Computed values

When Sb replacing W (SbW) (site 2 of 2) in W₂Mo₂S₇Se (space group Cm, no. 8) (1-in-4 replacement) is calculated with vdW-DF-cx (remark: doubtful), the total magnetic moment per cell is 0.000 μB and the largest local magnetic moment (spin contribution) is 0.000 μB.